DFT results

| Formula | Space group | System | Theory | Result |
|---|---|---|---|---|
| YSc2InN4 | Pmmm | +2.25% (010) biaxial strain | r2SCAN | first-shell Y bond distance (max.) 2.383 Å; out-of-plane strain ε⊥ for the (010) orientation -1.504 % |
| La2Y2O4TeSe | Amm2 | -1% (001) biaxial strain | r2SCAN | first-shell Y bond distance (max.) 2.236 Å; out-of-plane strain ε⊥ for the (001) orientation 0.626 % |